C10H16ClNO (P21)
functional: r²SCAN+rVV10
volume: 9.0 Å³ per atom

Sc8Ni2Pt (C2/m)
functional: r²SCAN
volume: 19.9 Å³ per atom

Ag₇SbSe₆ (No. 146)
functional: r²SCAN
volume: 22.6 Å³ per atom

Cs₂HfCl₈ (No. 12)
functional: r²SCAN+rVV10
volume: 32.6 Å³ per atom